Simulation summary

With r2SCAN, we obtain for NiPt3Si8 [Pm-3m] (remark: doubtful) an energy of mixing from NiSi2 and PtSi2 in the Fm-3m structure of 21.82 meV/atom.